{"compound": "Cs2Rb6Te3Se", "space_group": "Fmm2", "method": "DFT-HSE06", "average distance d_avg from Se to the 8 nearest atoms [Å]": 3.606}